Computed values

[r²SCAN] Ba4GeP (space group P4/mmm): formation energy = -0.8 eV/atom